Q: What does PBE give for CoBC (P$\bar{6}$m2, no. 187) (at 1.5 GPa)?
A: The relative change in volume ΔV/V$_0$ is -0.766 %.

Q: What does PBEsol give for hcp Y (P63/mmc) (at 3 GPa)?
A: The relative change in volume ΔV/V$_0$ is -6.372 %.

Q: What does r2SCAN give for SrAl2Si2 (P-3m1) (at 3 GPa)?
A: The relative change in volume ΔV/V$_0$ is -4.226 %.

Task: estimate the PBE result for LaCu$_2$ (P6/mmm, no. 191) (at 2 GPa).
Answer: relative change in volume ΔV/V$_0$ -2.899 %

Task: estimate the PBE result for NbWO$_5$ (I4mm, no. 107) (at 6 GPa).
Answer: relative change in volume ΔV/V$_0$ -4.338 %

Task: estimate the PBE result for Cs$_2$Ge$_2$Cl$_3$Br$_3$ (P$\bar{4}$m2, no. 115) (at 1 GPa).
Answer: relative change in volume ΔV/V$_0$ -3.610 %

Q: What does PBE give for ordered Hf$_{0.25}$Zr$_{0.75}$S$_2$ (I$\bar{4}$2m, no. 121) (at 1 GPa)?
A: The relative change in volume ΔV/V$_0$ is -1.166 %.

Task: estimate the PBE result for NaInGeS$_4$ (P6$_3$, no. 173) (at 8 GPa).
Answer: relative change in volume ΔV/V$_0$ -21.40 %

Q: What does PBE give for paraelectric LiNbO$_3$ (at 10 GPa)?
A: The relative change in volume ΔV/V$_0$ is -5.743 %.

Q: What does r2SCAN give for IrCuAl6 (P-6m2) (at 7.5 GPa)?
A: The relative change in volume ΔV/V$_0$ is -5.036 %.

Q: What does PBEsol give for GaSb (P4/mmm) (at 6 GPa)?
A: The relative change in volume ΔV/V$_0$ is -8.638 %.

Task: estimate the r2SCAN result for Sn$_4$ZnSe$_5$ (I4/mmm, no. 139) (at 1 GPa).
Answer: relative change in volume ΔV/V$_0$ -3.110 %

Task: estimate the PBEsol result for GaVS$_4$ (Cmmm, no. 65) (at 5 GPa).
Answer: relative change in volume ΔV/V$_0$ -4.962 %

Q: What does PBE+D3(BJ) give for ordered Ge$_{0.5}$Si$_{0.5}$C (P$\bar{6}$m2, no. 187) (at 4 GPa)?
A: The relative change in volume ΔV/V$_0$ is -8.228 %.

Task: estimate the PBE+D3(BJ) result for ReAsF (P$\bar{6}$m2, no. 187) (at 1.5 GPa).
Answer: relative change in volume ΔV/V$_0$ -1.854 %

Task: estimate the PBE+D3(BJ) result for VMoSSeTe$_2$ (P3m1, no. 156) (at 1 GPa).
Answer: relative change in volume ΔV/V$_0$ -1.913 %